Q: What does r2SCAN+rVV10 give for a loss peak (mostly the O-H stretch of OH bonded to Hf and Si) in the infrared difference spectrum (after less before, reacting groups only, field normal to the surface, 20 cm-1 line width) of the step O-H* + O-Hf(OMe)3* → (O)2Hf(OMe)2* + MeOH (earlier: Hf(OMe)4 monomer binds at O-H and loses OMe as MeOH) on amorphous SiO2 with 4.1 OH per nm² (1.5 nm² cell) (remark: such values missed their lab check in r2SCAN+rVV10; one small patch, and a learned potential made the glass; the product may have lower forms)?
A: The harmonic vibrational wavenumber ν̃ is 3771 1/cm.